At the r2SCAN+rVV10, from the optical spectrum level, La2Te (space group Pnma) (wavelength: 633, thickness: 10) shows an ωp,intra of 1.80 eV.

According to Boltzmann equation in r2SCAN+rVV10, MgCd4S5 (space group I-4) has a coherence fraction κC/(κP + κC) at 300 K from r2SCAN BTE calculations of 1.43 %, a highest-to-lowest directional ratio of lattice thermal conductivity κl at 300 K obtained by solving the BTE with r2SCAN force constants of 1.26, a lattice thermal conductivity along the least conductive direction at 300 K (BTE, r2SCAN) of 5.81 W m-1 K-1, a r2SCAN Boltzmann-equation mean phonon linewidth relative to frequency at 300 K of 1.20 % and an average κ_lat (r2SCAN+vdW, 300 K) of 6.81 W m-1 K-1.